Relaxed structures from a DFT study of the Ga vacancy at the perfect basal screw dislocation in GaN (P63mc)

They can include metastable forms and reference structures, such as a clean host or a free molecule. Learned potentials proposed many of the starting structures, and made any amorphous part.

The defect in the dipole's cell (Ga287N288, net moment 1 μB), relaxed in r2SCAN:
575
Lattice="16.6421 -15.5336 1.5917 16.5744 15.5336 -1.592 0 0 12.7345" pbc="T T T"
N 23.267 7.445 -0.737
Ga 10.372 8.066 -0.585
Ga 21.43 8.092 -0.555
N 21.413 4.901 -0.471
N 12.212 7.439 -0.451
N 21.437 10.043 -0.509
Ga 12.217 5.491 -0.411
Ga 17.724 5.517 -0.36
N 17.735 7.464 -0.425
Ga 15.895 8.092 -0.396
N 15.903 10.04 -0.375
Ga 12.222 10.659 -0.434
Ga 17.742 10.68 -0.391
N 15.89 4.868 -0.33
N 17.743 12.629 -0.303
Ga 15.907 13.265 -0.254
N 12.197 2.259 -0.198
N 17.682 2.28 -0.189
Ga 15.859 2.919 -0.176
N 15.89 -0.321 0.105
Ga 17.706 0.333 0.051
Ga 12.232 0.313 0.162
N 3.87 2.274 0.224
Ga 29.766 2.919 0.228
N 17.757 -2.904 0.305
Ga 15.919 -2.269 0.278
N 12.242 -2.92 0.372
Ga 21.488 -2.255 0.397
N 10.424 -0.327 0.365
N 26.007 2.235 0.371
Ga 10.41 -2.271 0.517
N 10.403 -5.5 0.634
Ga 7.608 2.901 0.574
N 7.611 4.85 0.632
Ga 26.046 5.489 0.598
Ga 23.316 -4.83 0.73
N 23.319 -2.87 0.756
Ga 24.196 2.875 0.849
Ga 24.202 8.09 0.836
Ga 6.701 -4.851 0.914
N 24.211 4.838 0.873
N 27.029 -5.525 1.011
N 6.691 -2.897 0.955
Ga 9.44 5.483 0.984
N 9.43 7.434 0.989
Ga 20.482 5.534 1.124
N 20.495 7.476 1.053
Ga 13.136 8.08 1.149
Ga 20.505 10.68 1.103
Ga 4.856 -2.273 1.177
Ga 27.052 -2.281 1.203
N 9.39 2.244 1.243
N 13.139 4.855 1.201
N 18.649 4.883 1.233
N 14.976 7.452 1.197
Ga 18.655 8.103 1.16
N 13.144 10.027 1.161
N 18.664 10.05 1.192
Ga 14.98 10.675 1.221
N 28.883 -2.93 1.28
Ga 6.645 0.349 1.325
N 20.441 2.298 1.267
Ga 14.973 5.503 1.253
N 14.987 12.623 1.323
Ga 18.662 13.267 1.298
N 4.841 -0.322 1.405
N 27.109 -0.344 1.441
N 14.949 2.27 1.433
Ga 13.12 2.909 1.387
Ga 18.611 2.934 1.365
N 32.565 -0.321 1.519
Ga 1.169 0.329 1.515
Ga 28.896 0.317 1.521
N 18.662 -0.311 1.645
Ga 20.463 0.362 1.562
Ga 14.979 0.321 1.681
N 15.025 -13.258 1.753
Ga 18.692 -12.609 1.771
N 13.16 -0.326 1.77
N 28.831 2.269 1.803
N 18.703 -10.658 1.924
Ga 15.021 -10.026 1.929
N 15.001 -2.911 1.887
Ga 13.164 -2.274 1.938
Ga 18.696 -2.263 1.878
Ga 4.798 2.927 1.856
Ga 26.987 2.893 1.948
N 13.187 -10.668 1.988
Ga 20.538 -10.016 2.014
N 15.01 -8.078 1.992
Ga 18.699 -7.432 2.014
N 18.703 -5.482 1.994
Ga 15.006 -4.859 1.982
N 20.541 -2.883 1.998
Ga 9.442 0.314 1.95
N 6.591 2.241 2.04
N 20.537 -8.067 2.111
Ga 13.168 -7.447 2.052
N 13.169 -5.499 2.061
Ga 20.543 -4.839 2.076
N 26.995 4.848 2.147
N 9.463 -8.09 2.21
Ga 9.472 -4.855 2.238
N 9.462 -2.906 2.151
Ga 6.662 5.489 2.214
Ga 24.237 -7.444 2.342
N 24.25 -5.488 2.339
Ga 24.303 -2.278 2.416
N 24.519 -0.415 2.393
N 23.268 7.452 2.443
N 7.635 -5.491 2.483
Ga 7.64 -2.258 2.537
N 23.173 2.33 2.481
Ga 23.273 5.498 2.48
Ga 26.102 -4.885 2.597
N 10.384 4.846 2.612
Ga 10.371 8.066 2.597
Ga 21.432 8.099 2.631
N 26.12 -2.958 2.741
N 21.417 4.909 2.71
N 12.212 7.44 2.734
N 21.437 10.048 2.675
Ga 12.217 10.662 2.75
N 3.924 -2.902 2.769
N 7.689 -0.316 2.759
Ga 10.371 2.902 2.833
Ga 21.361 2.977 2.812
Ga 12.216 5.492 2.773
Ga 17.728 5.516 2.825
N 17.735 7.464 2.759
Ga 15.895 8.093 2.789
N 15.9 10.042 2.811
Ga 17.738 10.684 2.796
Ga 29.793 -2.274 2.901
Ga 23.066 0.478 2.902
N 15.895 4.866 2.854
N 17.735 12.633 2.883
Ga 15.896 13.267 2.933
Ga 3.907 0.339 3.05
N 12.195 2.259 2.988
N 17.708 2.279 2.982
Ga 15.876 2.916 3.004
N 2.085 -0.317 3.083
N 29.816 -0.327 3.099
Ga 26.121 0.29 3.083
Ga 31.633 0.323 3.125
N 21.389 -0.299 3.222
Ga 17.742 0.33 3.226
N 17.777 -13.258 3.341
N 15.916 -0.318 3.279
Ga 12.232 0.314 3.348
Ga 15.949 -12.614 3.354
N 3.867 2.275 3.409
Ga 29.777 2.917 3.39
N 15.947 -10.664 3.507
Ga 17.78 -10.021 3.521
N 17.767 -2.899 3.479
Ga 15.927 -2.268 3.458
N 26.035 2.251 3.535
N 21.464 -10.657 3.607
Ga 12.253 -10.034 3.597
N 17.775 -8.072 3.598
Ga 15.934 -7.439 3.582
N 15.934 -5.491 3.576
Ga 17.772 -4.849 3.573
N 12.242 -2.919 3.556
Ga 21.487 -2.256 3.594
N 10.424 -0.326 3.551
N 12.24 -8.083 3.65
Ga 21.467 -7.435 3.718
N 21.476 -5.482 3.691
Ga 12.244 -4.865 3.657
Ga 10.411 -2.27 3.702
Ga 10.4 -7.446 3.786
N 10.404 -5.496 3.816
Ga 7.607 2.902 3.758
N 7.609 4.852 3.816
Ga 26.06 5.502 3.768
N 23.301 -8.092 3.907
Ga 23.314 -4.835 3.913
N 23.307 -2.882 3.974
Ga 24.223 2.911 3.983
N 24.227 4.865 4.043
Ga 24.205 8.087 4.02
Ga 6.702 -4.847 4.1
N 6.691 -2.893 4.139
N 27.026 -5.525 4.2
Ga 9.441 5.48 4.167
N 9.432 7.431 4.173
N 20.498 7.476 4.237
Ga 20.488 5.534 4.311
Ga 13.135 8.083 4.333
Ga 18.658 8.101 4.344
N 13.139 10.032 4.348
Ga 20.507 10.679 4.288
Ga 4.856 -2.272 4.361
Ga 27.037 -2.283 4.381
N 9.389 2.245 4.427
N 20.456 2.294 4.448
N 13.142 4.855 4.385
N 18.656 4.88 4.416
Ga 14.975 5.502 4.436
N 14.974 7.452 4.38
N 18.665 10.049 4.374
Ga 14.976 10.677 4.407
N 28.872 -2.927 4.467
Ga 6.645 0.349 4.508
Ga 18.629 2.928 4.549
N 14.971 12.627 4.512
Ga 18.663 13.267 4.48
N 4.842 -0.321 4.589
N 27.088 -0.344 4.643
N 14.959 2.269 4.611
Ga 13.127 2.907 4.568
N 32.537 -0.318 4.709
Ga 1.152 0.328 4.701
Ga 28.883 0.316 4.706
N 18.664 -0.312 4.833
Ga 20.478 0.356 4.806
N 15.032 -13.261 4.928
N 13.169 -0.325 4.95
Ga 14.992 0.32 4.858
Ga 18.687 -12.611 4.957
N 28.874 2.267 4.968
Ga 4.797 2.927 5.04
N 18.7 -10.661 5.109
Ga 15.022 -10.027 5.109
N 15.006 -2.909 5.067
Ga 13.168 -2.273 5.12
Ga 18.69 -2.261 5.063
Ga 9.442 0.315 5.135
Ga 27.058 2.915 5.074
N 13.189 -10.668 5.164
Ga 20.535 -10.021 5.196
N 15.012 -8.078 5.174
Ga 13.171 -7.446 5.233
Ga 18.694 -7.436 5.197
N 13.172 -5.498 5.243
N 18.696 -5.487 5.177
Ga 15.009 -4.858 5.165
N 20.528 -2.896 5.176
N 6.591 2.241 5.224
N 20.533 -8.074 5.29
Ga 20.533 -4.847 5.256
N 9.462 -2.907 5.335
N 27.007 4.865 5.318
N 9.469 -8.08 5.391
Ga 9.472 -4.857 5.422
Ga 6.662 5.489 5.399
Ga 24.239 -7.46 5.52
N 24.251 -5.507 5.516
Ga 24.284 -2.238 5.611
N 23.21 2.34 5.578
N 23.274 7.441 5.63
N 7.635 -5.493 5.667
Ga 7.641 -2.258 5.721
Ga 23.281 5.487 5.662
Ga 26.093 -4.88 5.776
N 10.383 4.847 5.797
Ga 10.37 8.065 5.778
Ga 21.435 8.088 5.818
N 26.1 -2.95 5.927
N 24.452 -0.417 5.903
N 7.688 -0.316 5.943
N 21.426 4.909 5.894
N 12.209 7.441 5.916
N 17.737 7.459 5.942
N 21.439 10.04 5.86
Ga 12.212 10.67 5.934
N 3.924 -2.903 5.953
Ga 10.372 2.902 6.016
Ga 21.413 2.972 5.977
N 15.898 4.865 6.037
Ga 12.217 5.492 5.955
Ga 17.734 5.509 6.009
Ga 15.897 8.091 5.971
N 15.903 10.041 5.991
Ga 17.741 10.681 5.979
Ga 29.772 -2.272 6.09
N 17.739 12.63 6.065
Ga 15.902 13.266 6.112
Ga 3.907 0.34 6.231
N 12.197 2.258 6.168
N 17.712 2.274 6.161
Ga 15.882 2.914 6.185
N 2.086 -0.317 6.261
N 29.765 -0.322 6.311
Ga 26.113 0.306 6.273
Ga 31.604 0.322 6.321
N 21.367 -0.321 6.43
Ga 17.748 0.325 6.415
N 17.767 -13.259 6.528
Ga 15.935 -12.619 6.542
N 15.916 -0.318 6.463
Ga 12.234 0.313 6.527
Ga 23.061 0.562 6.546
Ga 15.927 -2.267 6.642
N 3.866 2.275 6.593
Ga 29.755 2.907 6.592
N 15.94 -10.669 6.692
Ga 17.775 -10.025 6.705
N 12.243 -2.92 6.738
N 17.764 -2.902 6.663
N 10.425 -0.327 6.732
N 26.191 2.262 6.653
N 21.463 -10.656 6.792
Ga 12.265 -10.029 6.777
N 12.246 -8.079 6.833
N 17.772 -8.076 6.782
Ga 15.932 -7.441 6.767
N 15.933 -5.493 6.76
Ga 12.245 -4.866 6.84
Ga 17.771 -4.85 6.758
Ga 21.446 -2.253 6.777
Ga 21.456 -7.453 6.901
N 21.454 -5.504 6.872
Ga 10.412 -2.271 6.885
Ga 7.608 2.902 6.941
Ga 10.404 -7.447 6.969
N 10.405 -5.497 7.001
Ga 24.421 2.908 6.955
N 7.61 4.853 7
Ga 26.078 5.5 6.954
N 23.3 -8.088 7.093
Ga 23.285 -4.903 7.07
N 23.269 -2.937 7.132
N 24.244 4.82 7.23
Ga 24.205 8.077 7.207
Ga 6.702 -4.852 7.285
N 6.691 -2.897 7.323
N 27.02 -5.519 7.382
Ga 9.44 5.483 7.351
N 9.429 7.438 7.356
N 20.5 7.457 7.424
Ga 4.857 -2.273 7.544
Ga 20.497 5.507 7.501
Ga 13.135 8.083 7.513
Ga 18.662 8.094 7.527
N 13.142 10.033 7.523
Ga 20.508 10.675 7.471
Ga 27 -2.264 7.563
N 9.39 2.244 7.609
N 20.472 2.261 7.614
N 13.14 4.855 7.567
N 18.659 4.868 7.601
Ga 14.974 5.501 7.617
N 14.974 7.451 7.562
N 18.668 10.043 7.557
Ga 14.981 10.674 7.587
N 28.839 -2.91 7.66
Ga 6.645 0.349 7.69
Ga 13.125 2.907 7.749
Ga 18.641 2.912 7.724
N 14.983 12.623 7.689
Ga 18.665 13.266 7.662
N 4.842 -0.322 7.77
N 14.955 2.267 7.789
N 26.967 -0.32 7.93
N 32.551 -0.319 7.879
Ga 1.16 0.329 7.878
Ga 28.835 0.316 7.935
N 18.652 -0.314 8.028
Ga 14.985 0.318 8.037
N 15.015 -13.263 8.123
Ga 18.685 -12.612 8.14
N 13.163 -0.326 8.131
Ga 20.513 0.304 8.053
N 15.003 -2.911 8.25
N 23.685 1.52 8.168
N 28.833 2.265 8.19
Ga 4.798 2.927 8.224
N 18.698 -10.662 8.292
Ga 15.017 -10.032 8.296
Ga 15.008 -4.859 8.348
Ga 13.167 -2.275 8.303
Ga 18.686 -2.26 8.251
Ga 9.442 0.314 8.317
Ga 27.005 2.908 8.313
N 13.181 -10.676 8.354
Ga 20.533 -10.024 8.383
N 15.01 -8.082 8.359
Ga 13.171 -7.446 8.419
Ga 18.691 -7.439 8.382
N 13.171 -5.499 8.428
N 18.693 -5.492 8.362
Ga 20.53 -4.849 8.446
N 20.518 -2.911 8.361
N 6.592 2.241 8.407
N 20.53 -8.078 8.48
N 9.462 -2.909 8.518
N 26.997 4.85 8.522
N 9.472 -8.088 8.576
Ga 9.472 -4.859 8.606
Ga 6.662 5.489 8.584
Ga 24.234 -7.455 8.711
N 24.239 -5.481 8.713
Ga 24.21 -2.623 8.756
Ga 23.274 5.444 8.85
N 23.271 7.412 8.808
N 7.636 -5.501 8.852
Ga 7.641 -2.259 8.904
Ga 26.104 -4.908 8.968
N 10.384 4.847 8.978
Ga 10.371 8.065 8.966
Ga 21.438 8.082 8.997
N 21.441 10.036 9.042
N 3.926 -2.906 9.135
N 26.063 -2.921 9.113
N 7.688 -0.316 9.125
N 21.424 4.839 9.084
Ga 12.217 5.492 9.138
N 12.211 7.442 9.098
N 17.735 7.457 9.123
Ga 12.225 10.661 9.118
N 23.073 2.192 9.153
Ga 10.372 2.902 9.198
Ga 21.284 2.876 9.227
N 15.893 4.865 9.218
Ga 17.728 5.507 9.186
Ga 15.897 8.09 9.153
N 15.904 10.039 9.173
Ga 17.743 10.679 9.16
N 17.743 12.628 9.246
Ga 29.791 -2.27 9.268
N 17.703 2.275 9.342
Ga 15.907 13.266 9.294
N 2.088 -0.318 9.441
Ga 3.909 0.339 9.413
N 12.197 2.258 9.351
Ga 15.874 2.914 9.363
N 29.82 -0.324 9.467
Ga 31.637 0.326 9.489
N 15.895 -0.321 9.647
Ga 17.717 0.323 9.588
Ga 26.142 0.384 9.62
N 17.767 -13.259 9.712
Ga 15.936 -12.616 9.725
N 21.384 -0.331 9.655
Ga 12.232 0.312 9.711
Ga 15.922 -2.27 9.826
N 3.867 2.275 9.776
Ga 29.76 2.919 9.782
N 15.94 -10.667 9.876
Ga 17.776 -10.024 9.889
N 15.93 -5.495 9.944
Ga 17.768 -4.854 9.942
N 12.242 -2.92 9.922
N 17.759 -2.907 9.85
N 10.424 -0.328 9.916
N 26.024 2.285 9.938
N 21.464 -10.656 9.977
Ga 12.259 -10.034 9.967
N 12.242 -8.085 10.018
N 17.771 -8.076 9.968
Ga 15.931 -7.443 9.951
Ga 12.244 -4.866 10.025
Ga 21.435 -2.203 9.96
Ga 21.456 -7.45 10.088
N 21.455 -5.501 10.063
Ga 10.411 -2.272 10.069
Ga 7.609 2.902 10.125
Ga 26.058 5.491 10.148
Ga 10.403 -7.449 10.158
N 10.404 -5.5 10.185
N 7.611 4.852 10.183
N 23.3 -8.088 10.278
Ga 23.279 -4.891 10.312
N 23.261 -2.915 10.341
N 24.223 4.854 10.436
Ga 24.201 8.073 10.383
Ga 6.703 -4.852 10.467
N 6.692 -2.898 10.506
Ga 24.225 2.911 10.462
Ga 9.442 5.481 10.535
N 9.433 7.433 10.539
N 27.027 -5.516 10.564
N 20.499 7.459 10.6
Ga 4.858 -2.273 10.727
N 13.139 4.855 10.75
Ga 20.488 5.512 10.67
N 14.976 7.451 10.745
Ga 13.137 8.08 10.699
Ga 18.659 8.094 10.708
N 13.147 10.027 10.709
N 18.667 10.043 10.74
Ga 20.507 10.676 10.652
N 28.875 -2.928 10.83
Ga 27.055 -2.26 10.77
N 9.391 2.244 10.793
N 18.644 4.882 10.785
Ga 14.973 5.501 10.8
Ga 14.983 10.673 10.771
Ga 18.665 13.266 10.846
Ga 6.646 0.349 10.874
N 20.383 2.283 10.86
Ga 13.123 2.908 10.933
Ga 18.58 2.933 10.928
N 14.992 12.62 10.871
N 4.843 -0.323 10.954
N 27.168 -0.336 11.048
N 14.954 2.269 10.976
N 32.56 -0.319 11.061
Ga 1.167 0.329 11.062
Ga 20.398 0.326 11.101
Ga 28.941 0.327 11.098
N 18.595 -0.323 11.221
Ga 14.98 0.319 11.225
N 15.018 -13.259 11.307
Ga 18.688 -12.61 11.323
N 13.16 -0.326 11.318
N 15.002 -2.912 11.436
Ga 18.679 -2.268 11.436
N 28.834 2.276 11.368
Ga 4.799 2.927 11.407
N 13.184 -10.669 11.54
N 18.7 -10.66 11.476
Ga 15.02 -10.028 11.481
N 15.01 -8.08 11.544
N 18.692 -5.489 11.547
Ga 15.007 -4.86 11.533
Ga 13.165 -2.275 11.487
Ga 9.443 0.314 11.501
Ga 26.998 2.906 11.541
Ga 20.535 -10.02 11.569
Ga 13.168 -7.448 11.604
Ga 18.693 -7.436 11.567
N 13.169 -5.5 11.612
Ga 20.527 -4.842 11.634
N 20.518 -2.902 11.561
N 24.577 -0.398 11.632
N 6.593 2.24 11.59
N 20.533 -8.073 11.668
N 9.461 -2.91 11.702
N 26.994 4.851 11.711
N 9.469 -8.092 11.761
Ga 9.471 -4.86 11.789
Ga 6.663 5.489 11.768
Ga 24.24 -7.456 11.899
N 24.252 -5.5 11.897
Ga 24.309 -2.268 11.93
N 7.634 -5.503 12.032
Ga 23.019 0.444 12.041
Ga 23.267 5.493 12.043
Ga 7.641 -2.259 12.088
N 23.166 2.333 12.062
Ga 26.1 -4.879 12.152
N 10.383 4.846 12.163
N 3.926 -2.905 12.318
N 26.117 -2.947 12.292
N 7.688 -0.317 12.309
Ga 10.371 2.902 12.383
Ga 21.345 2.966 12.368
Ga 29.8 -2.275 12.453
N 2.09 -0.318 12.627
Ga 3.911 0.339 12.597
N 29.846 -0.329 12.66
Ga 26.085 0.277 12.657
Ga 31.654 0.325 12.681
N 21.423 -0.302 12.753
N 17.772 -13.258 12.894
Ga 15.942 -12.614 12.908
N 15.944 -10.665 13.06
Ga 17.778 -10.021 13.073
Ga 15.932 -7.441 13.135
N 15.931 -5.493 13.129
Ga 17.768 -4.851 13.128
N 21.465 -10.657 13.16
Ga 12.255 -10.034 13.154
N 12.24 -8.084 13.202
N 17.773 -8.073 13.152
N 21.479 -5.48 13.243
Ga 12.242 -4.867 13.208
Ga 10.398 -7.45 13.342
Ga 21.469 -7.433 13.271
N 23.302 -8.091 13.463
